Calculated properties

compound & space group & method & remark & enthalpy of formation [eV per atom] \\
\hline
HfZrZnN & C2/m, no. 12 & BEEF-vdW & doubtful: it includes the strain energy of another functional's geometry & -0.94 \\
BaCuO$_2$ & Cmcm, no. 63 & MACE-MPA-0 (machine-learned potential) & - & -1.72 \\
InGa2BP4 & Pm & WC & doubtful: it includes the strain energy of another functional's geometry & -0.14 \\
SnSi$_3$CGe$_3$ & P3m1, no. 156 & AM05 & doubtful: it includes the strain energy of another functional's geometry & 0.23 \\
NaAg$_3$Li$_2$Sb$_2$ & P3m1, no. 156 & DFT (r2SCAN) & - & -0.30 \\
Y$_2$Ni$_4$Si$_2$AsP & Amm2, no. 38 & rMS-RPBEl & - & -0.91 \\
Sr$_2$IrCd & Cm, no. 8 & DFT-PBEsol & - & -0.11 \\
CdZn$_3$S$_3$Se & R3m, no. 160 & SevenNet-0 (machine-learned potential) & - & -0.73 \\